{"compound": "Co6BSn2", "space_group": "Fm-3m", "system": "(111) surface, 12.9 Å film", "method": "hybrid DFT (HSE06)", "remark": "doubtful: it includes the strain energy of another functional's geometry", "surface energy σ [J m⁻²]": -1.10}
{"compound": "(100)-oriented IrThSi₃ surface", "space_group": "I4mm, No. 107", "system": "4.2 Å film", "method": "DFT (PBEsol)", "surface energy σ [J m⁻²]": 1.57}